{"compound": "Sn₄CdTe₅", "space_group": "P6̄m2, hexagonal", "method": "r²SCAN", "density of states within about 0.4 eV of the Fermi level [states/eV per atom]": 0.140}
{"compound": "Au₂Ni₂SnBi", "space_group": "Cmcm, orthorhombic", "method": "r²SCAN", "density of states within about 0.4 eV of the Fermi level [states/eV per atom]": 0.674}
{"compound": "NbW3S4Se4", "space_group": "Imm2", "method": "LDA", "density of states within about 0.4 eV of the Fermi level [states/eV per atom]": 0.307}
{"compound": "Ag₅Te₂Se", "space_group": "C2/c, monoclinic", "system": "+2.4% biaxial strain in (001), no Poisson relaxation", "method": "PBEsol", "remark": "doubtful: the average over energy may be far from the value at the Fermi level itself, and can even change the other way", "density of states within about 0.4 eV of the Fermi level [states/eV per atom]": 0.368}
{"compound": "C₈H₈O₂Te₂", "space_group": "P1̄, triclinic", "system": "6 GPa", "method": "HSE06+D3(BJ)", "density of states within about 0.4 eV of the Fermi level [states/eV per atom]": 0.065}
{"compound": "W₂Fe₃As", "space_group": "P6₃/mmc, hexagonal", "system": "keeping the W₂Fe₃P lattice", "method": "PBEsol", "density of states within about 0.4 eV of the Fermi level [states/eV per atom]": 1.239, "spin polarisation near the Fermi level [%]": -24.09, "largest spin moment on one atom [μB]": 0.653, "magnetocrystalline anisotropy (positive for an easy axis) [meV/atom]": -0.167, "magnetocrystalline anisotropy per volume (positive for an easy axis) [MJ/m³]": -2.296, "orbital moment of the most magnetic element [μB]": 0.038}
{"compound": "CrTa₄NbC₆", "space_group": "P2/m, monoclinic", "method": "MS1", "density of states within about 0.4 eV of the Fermi level [states/eV per atom]": 0.294, "spin polarisation near the Fermi level [%]": -0.89, "largest spin moment on one atom [μB]": 2.473}
{"compound": "Nb3HfO8", "space_group": "Pmmm", "system": "on the lattice of Nb3VO8", "method": "r²SCAN", "density of states within about 0.4 eV of the Fermi level [states/eV per atom]": 0.429}
{"compound": "Nb₂VPt", "space_group": "P4₂/mmc, tetragonal", "system": "magnetic moments reversed on every other (001) plane", "method": "HSEsol", "density of states within about 0.4 eV of the Fermi level [states/eV per atom]": 0.554, "largest spin moment on one atom [μB]": 1.876, "energy relative to the ferromagnetic start [meV per V atom]": -223.2}
{"compound": "HfNb3In2", "space_group": "P1", "system": "-1% biaxial strain in the (001) plane", "method": "optB88-vdW", "density of states within about 0.4 eV of the Fermi level [states/eV per atom]": 0.782}
{"compound": "Mn3Si4", "space_group": "I4/mmm", "system": "no spin", "method": "WC", "density of states within about 0.4 eV of the Fermi level [states/eV per atom]": 0.629}
{"compound": "Mg₂Cu₃ZnO₆", "space_group": "Pm, monoclinic", "method": "r2SCAN+rVV10", "remark": "doubtful: a missing or small moment may come from starting with too little spin, or none", "density of states within about 0.4 eV of the Fermi level [states/eV per atom]": 0.269}